compound & symmetry & theory & result \\
\hline
Pt8Ga2Si & C2/m & r2SCAN & V/N 15.3 Å3/atom \\
CaGa2Al6 & P4/mmm & r2SCAN & formation energy from the elements -0.18 eV atom⁻¹ \\
Ni5SnS2 & I4/mmm & r2SCAN+rVV10 & shortest Ni–S bond length 2.19 Å; shortest Ni–Sn bond length 2.57 Å \\
ScNiSn3 & Cmmm & r2SCAN & unscreened Drude plasma energy 3.53 eV; lowest unscreened intraband plasma energy over electric-field directions 1.82 eV; lowest bulk plasmon energy 14.03 eV; −ε′/ε″ (633 nm) 0.01; solar absorptance of an opaque sample 42 %; visible light transmission (VLT) through a 10 nm film 20 % \\